Calculated properties

MnGa2O4 (Fd-3m) (+3% uniaxial strain along [110], other dimensions held) was studied in DFT-PBEsol, where its mean electron effective mass equals 0.25 m_e. TaVO5 (P2/m) (5 GPa) was studied in DFT-PBEsol (remark: doubtful), where its mean electron effective mass equals 0.77 m_e.